First-principles data

Task: estimate the rSCAN result for Cu3TaSe2S2 [Cmm2] (remark: doubtful: it includes the strain energy of another functional's geometry).
Answer: energy of mixing from Cu3TaS4 and Cu3TaSe4 in the P-43m structure -3.392 meV/atom